| crystal | system | functional | remark | result |
|---|---|---|---|---|
| clean ruthenium (10-10) surface | HfCl4 adsorbed on a full inhibitor layer of (dimethylamino)trimethylsilane (bound by SiMe3(NMe2) → SiC5H14N* + ½ H2; 2.2 per nm²), 0.92 nm² cell | transition-state theory on optB88-vdW//r²SCAN+rVV10 | not checked against measurements; it binds more strongly between the inhibitors; its electronic state is in doubt; r2SCAN+rVV10's magnetism here may be an artefact; with estimated vibrations | Arrhenius E_des for intact molecular desorption at 250 °C 0.86 eV; log10 of the molecular desorption rate constant in s⁻¹ at 150 °C 7.6; log10 of the molecular desorption rate constant in s⁻¹ at 250 °C 9.6; log10 of the molecular desorption rate constant in s⁻¹ at 350 °C 10.9 |
| amorphous SiO2 with 4.1 OH per nm², carrying the product of O-H* + Ru(acac)2(CO)2 → O-Ru(acac)(CO)2* + Hacac | H2 adsorbed, 1.45 nm² cell | transition-state theory on ωB97M-V//r²SCAN+rVV10 | not checked against measurements; one patch of a glass that a learned potential made; the precursor's own reaction is doubtful; the slab has a lower form | Arrhenius E_des for intact molecular desorption at 250 °C 0.68 eV; log10 of the molecular desorption rate constant in s⁻¹ at 150 °C 7.4; log10 of the molecular desorption rate constant in s⁻¹ at 250 °C 9.0; log10 of the molecular desorption rate constant in s⁻¹ at 350 °C 10.0; log10 of the molecular desorption rate constant in s⁻¹ at 450 °C 10.8 |
| amorphous HfO2 film surface with an areal OH density of 6.7/nm² | Hf(NO3)4 adsorbed on a full inhibitor layer of butanethiol (bound by BuSH + OH* → C4H9S* + H2O; 3.3 per nm²), less one molecule per cell,, 1.19 nm² cell | transition-state theory on HSE06-D3(BJ)//r²SCAN+rVV10 | not checked against measurements; one patch of a glass that a learned potential made; with estimated vibrations | Arrhenius E_des for intact molecular desorption at 250 °C 1.56 eV; log10 of the molecular desorption rate constant in s⁻¹ at 150 °C 0.8; log10 of the molecular desorption rate constant in s⁻¹ at 250 °C 4.3; log10 of the molecular desorption rate constant in s⁻¹ at 350 °C 6.7 |
| clean molybdenum (110) surface | MoF6 adsorbed on a full inhibitor layer of butanethiol (bound by BuSH → C4H9S* + ½ H2; 5.9 per nm²), less one molecule per cell,, 1.54 nm² cell | transition-state theory on rev-vdW-DF2//r²SCAN+rVV10 | not checked against measurements; with estimated vibrations | Arrhenius E_des for intact molecular desorption at 400 °C 1.65 eV; log10 of the molecular desorption rate constant in s⁻¹ at 250 °C 0.3; log10 of the molecular desorption rate constant in s⁻¹ at 400 °C 3.9; log10 of the molecular desorption rate constant in s⁻¹ at 550 °C 6.1 |
| OH-terminated disordered RuO2 layer on Ru(0001) at 3.8 OH/nm², modelling native ruthenium oxide | bis(cyclopentadienyl)cobalt adsorbed, 1.57 nm² cell | transition-state theory on rev-vdW-DF2//r²SCAN+rVV10 | not checked against measurements; crowded by its periodic images; its electronic state is in doubt; one patch of a glass that a learned potential made; the adsorbed molecule is an ion | Arrhenius E_des for intact molecular desorption at 250 °C 1.98 eV; log10 of the molecular desorption rate constant in s⁻¹ at 150 °C -4.7; log10 of the molecular desorption rate constant in s⁻¹ at 250 °C -0.2; log10 of the molecular desorption rate constant in s⁻¹ at 350 °C 2.8; log10 of the molecular desorption rate constant in s⁻¹ at 450 °C 5.0 |
| amorphous MoO3 with 4.1 × 10¹⁴ OH/cm² (model of Mo native oxide) | MoCl5 adsorbed on a full inhibitor layer of bis(dimethylamino)dimethylsilane (bound by SiMe2(NMe2)2 + H* → SiC4H12N* + C2H7N; 2.0 per nm²), 1.46 nm² cell | transition-state theory on HSE06-D3(BJ)//r²SCAN+rVV10 | not checked against measurements; a structure isn't fully relaxed; one patch of a glass that a learned potential made; with estimated vibrations | Arrhenius E_des for intact molecular desorption at 400 °C 0.77 eV; log10 of the molecular desorption rate constant in s⁻¹ at 250 °C 10.8; log10 of the molecular desorption rate constant in s⁻¹ at 400 °C 12.5 |
| bare TaN(100), cubic phase, distorted | MoO2Cl2 adsorbed on a full inhibitor layer of aniline (bound by aniline → C6H6N* + ½ H2; 3.9 per nm²), less one molecule per cell,, 1.54 nm² cell | transition-state theory on r²SCAN+rVV10 | not checked against measurements; its electronic state is in doubt; the ideal slab's distortion is peculiar to this cell; with estimated vibrations | Arrhenius E_des for intact molecular desorption at 400 °C 5.97 eV; log10 A (s⁻¹), molecular desorption, 400 °C 19.8; log10 of the molecular desorption rate constant in s⁻¹ at 250 °C -37.8; log10 of the molecular desorption rate constant in s⁻¹ at 400 °C -24.9; log10 of the molecular desorption rate constant in s⁻¹ at 550 °C -16.8 |
| hydroxylated rutile SnO2(110), with 4.7 terminal OH and 4.7 bridging OH per nm² | MoOCl4 adsorbed, 1.29 nm² cell | transition-state theory on r²SCAN+rVV10 | not checked against measurements; a lower, reacted state exists; includes a surface proton's move; sensitive to the slab's thickness | Arrhenius E_des for intact molecular desorption at 250 °C 1.20 eV; log10 A (s⁻¹), molecular desorption, 250 °C 17.3; log10 of the molecular desorption rate constant in s⁻¹ at 150 °C 3.0; log10 of the molecular desorption rate constant in s⁻¹ at 250 °C 5.8; log10 of the molecular desorption rate constant in s⁻¹ at 350 °C 7.6; log10 of the molecular desorption rate constant in s⁻¹ at 450 °C 8.9 |
| hydroxylated (0001) surface of wurtzite ZnO with 5.6 bridging OH groups per nm² | MoCl5 adsorbed on a full inhibitor layer of aniline (bound by aniline + OH* → C6H6N* + H2O; 4.9 per nm²), less one molecule per cell,, 1.44 nm² cell | transition-state theory on HSE06-D3(BJ)//r²SCAN+rVV10 | not checked against measurements; its electronic state is in doubt; the adsorbed precursor is ionized, so this holds only at about one per cell; the polar slab has an unscreened field; with estimated vibrations | Arrhenius E_des for intact molecular desorption at 400 °C 0.88 eV; log10 of the molecular desorption rate constant in s⁻¹ at 250 °C 8.0; log10 of the molecular desorption rate constant in s⁻¹ at 400 °C 10.0; log10 of the molecular desorption rate constant in s⁻¹ at 550 °C 11.1 |
| a-Si2N2O (NH2: 1.7 nm⁻², OH: 3.4 nm⁻², NH: 3.4 nm⁻²) | bis(ethylbenzene)molybdenum adsorbed, 1.18 nm² cell | transition-state theory on ωB97M-V//r²SCAN+rVV10 | not checked against measurements; one patch of a glass that a learned potential made; the slab has a lower form | Arrhenius E_des for intact molecular desorption at 250 °C 0.98 eV; log10 of the molecular desorption rate constant in s⁻¹ at 150 °C 6.3; log10 of the molecular desorption rate constant in s⁻¹ at 250 °C 8.6; log10 of the molecular desorption rate constant in s⁻¹ at 350 °C 10.1; log10 of the molecular desorption rate constant in s⁻¹ at 450 °C 11.1 |
| bare Si-Co-Si-terminated CoSi2(111) surface | tetrakis(dimethylamido)hafnium adsorbed on a full inhibitor layer of aniline (bound by aniline → C6H6N* + H*; 3.6 per nm²), less one molecule per cell,, 1.10 nm² cell | transition-state theory on rev-vdW-DF2//r²SCAN+rVV10 | not checked against measurements; with estimated vibrations | Arrhenius E_des for intact molecular desorption at 250 °C 0.70 eV; log10 of the molecular desorption rate constant in s⁻¹ at 150 °C 10.7; log10 of the molecular desorption rate constant in s⁻¹ at 250 °C 12.3 |
| clean (100) surface of TiN | tricarbonyl(trimethylenemethane)ruthenium adsorbed on a full inhibitor layer of 2,2,6,6-tetramethyl-3,5-heptanedione (enol) (bound by Hthd → C11H19O2* + ½ H2; 1.7 per nm²), less one molecule per cell,, 1.78 nm² cell | transition-state theory on optB88-vdW//r²SCAN+rVV10 | not checked against measurements; its electronic state is in doubt; with estimated vibrations | Arrhenius E_des for intact molecular desorption at 250 °C 1.35 eV; log10 of the molecular desorption rate constant in s⁻¹ at 150 °C 3.6; log10 of the molecular desorption rate constant in s⁻¹ at 250 °C 6.7; log10 of the molecular desorption rate constant in s⁻¹ at 350 °C 8.7 |